Within r2SCAN+rVV10, MnN2Cl2 in C2/m, no. 12 is found to have a largest spin moment within a sphere of 4.44 μB. Within r²SCAN, Y2Ni3Ga6 in P-62m, no. 189 is found to have a resistivity times mean free path along worst axis of 25.8 ×10⁻¹⁶ Ω m². Pt6AuIn in P4/mmm, no. 123 was studied in r²SCAN, where its absorption of a small sphere in water (400 to 700 nm) equals 16 μm²/μm³ and its absorption of a small sphere in water (700 to 1350 nm) equals 3.6 μm²/μm³. CaPbBr4 in C2/m, no. 12 was studied in r2SCAN with spin–orbit coupling, where its valence spin splitting equals 0.00 meV, its valence spin splitting coefficient α equals 0.00 eV Å, its conduction spin splitting equals 0.00 meV and its conduction spin splitting coefficient α equals 0.00 eV Å. Within r²SCAN, Er3Cu4Sn4 in C2/m, no. 12 is found to have an electrons per atom (filled shells, Er 5d) of 2.2, a band centre from the Fermi level (filled shells, Er 5d) of -2.51 eV, an electrons per atom (filled shells, Cu 3d) of 9.7, a band centre from the Fermi level (filled shells, Cu 3d) of -3.26 eV, an electrons per atom (filled shells, Sn 5s) of 1.4 and a band centre from the Fermi level (filled shells, Sn 5s) of -7.99 eV. Within r²SCAN, MgPd3Al3 in R-3m, no. 166 is found to have a colour CIELAB (L*) of 82, a colour CIELAB (a*) of 12, a colour CIELAB (b*) of 27 and a colour CIELAB (C*) of 30. C21H14N2O in P21, no. 4 was studied in HSE06, where its calculated band gap equals 3.2 eV. Within r²SCAN, ScTiRuRh in P4mm, no. 99 is found to have a quadrupole coupling size (Ti) of 1.23 MHz, a highest NQR line (Ti) of 0.263 MHz, a field gradient Vzz (Ru) of 3.07 ×10²¹ V/m², a field gradient's asymmetry (Ru) of 0.00, a quadrupole coupling size (Ru) of 34.1 MHz and a highest NQR line (Ru) of 10.2 MHz.